crystal, symmetry, case, functional, ionization energy [eV]
(1-10)-oriented C2H5KN3O3PS2 surface, "P-1, triclinic", "S-terminated, with a half layer of H and HN beneath, from the bulk band edges", r2SCAN+rVV10, 6.2
(110)-oriented GeV2O4F2 surface, "Pnma, orthorhombic", "O-terminated, with V beneath, from the bulk band edges", HSE, 6.4
Yb2O2(CN2), "P-3m1, trigonal", "(10-10) surface plane, terminated by a half layer of CN2, with YbO beneath, from the bulk band edges", r²SCAN, 5.6
SrBPO5, P3121, "(10-10) surface, ending in O (out of SrPO) over O, SrP (out of SrPO) and O, from the bulk band edges", HSE, 8.2
(211)-oriented Mg4P6ON12 surface, "I-43m, cubic", "terminated by a half layer of N, with 2 P beneath, from the bulk band edges", r²SCAN, 7.2
Ag2GeTeS2, Imm2, "(010) surface, ending in Ag over S, from the bulk band edges", HSE, 5.6
(10-10)-oriented Ca(OH)Cl surface, "P63mc, hexagonal", "terminated by a half layer of O2H2, with CaCl beneath, from the bulk band edges", HSE, 8.4
palladium oxide (PdO2), "Pnnm, orthorhombic", "(010) surface plane, terminated by a half layer of O, with Pd, 2 O and Pd beneath, from the bulk band edges", r²SCAN, 7.8
(2-10)-oriented ZnIn3AsTe4 surface, "P1, triclinic", "Te-terminated, with ZnIn3AsTe3 beneath, from the bulk band edges", HSE, 5.7
calcium gallium niobium oxide (Ca4GaNbO8), "P21/c, monoclinic", "(10-2) surface plane, Ca-terminated, with O beneath, from the bulk band edges", HSE, 4.6
(001)-oriented C14H10AgN5O3S2 surface, "P2/c, monoclinic", "O-terminated, with AgNO beneath, from the bulk band edges", HSE, 7.4
(011)-oriented Sb2S6O21 surface, "P-1, triclinic", "terminated by 2 O, with O beneath, from the bulk band edges", r2SCAN+rVV10, 8.8
(111)-oriented Y2(CO3)3 surface, "I213, cubic", "terminated by 3 O, with 3 O, 3 O and 3 C beneath, from the bulk band edges", r²SCAN, 8.1
Ge4SeS3, Pm, "(001) surface, ending in S over Ge, Ge, S and S, from the bulk band edges", HSE, 5.2
BaP2O6, P21/c, "(10-1) surface, ending in 2 O over O, from the bulk band edges", HSE, 8.5
sodium niobium sulfide (Na3NbS4), "Fdd2, orthorhombic", "(010) surface plane, S-terminated, with S, S and Na beneath, from the bulk band edges", HSE, 6.7